Calculated properties

At the B3LYP-D4/C-PCM with no outer waters level, the aqueous species Ce(C2H4NO2)2(H2O)5⁺ (tricapped trigonal prismatic, doublet, ligand bound by 2 amine N and 2 carboxyl O; ligand, in any protonation state: glycinate) shows a bond distance d(O–H) for the H with the most positive atomic charge of 0.969 angstrom, a vibrational ZPE of 674.4 kJ mol⁻¹ and a coordination number of Ce of 9. According to B3LYP-D4/C-PCM with no outer waters, [Ga(C2H6O2)(H2O)4]³⁺ in aqueous solution (octahedral, singlet, ligand bound by 2 alcohol OH, protonated at coordinated alcohol O ×2; ligand, in any protonation state: ethylene glycol) has a bond distance d(O–H) for the H with the most positive atomic charge of 0.975 angstrom, a vibrational ZPE of 501.1 kJ mol⁻¹ and a coordination number of Ga of 6.